Crystal	Symmetry	Functional	Volume [Å³ per atom]
Cu4SnP10	R3m, #160	r²SCAN	18.1